{"compound": "Ta2Se3", "space_group": "P2_1/m, No. 11", "system": "-0.75% biaxial strain in the (100) plane", "method": "PET-OMAD-S (machine-learned potential)", "strain energy Es [meV/atom]": 1.097, "average of the two in-plane principal stresses (tension taken as positive) [GPa]": -1.244}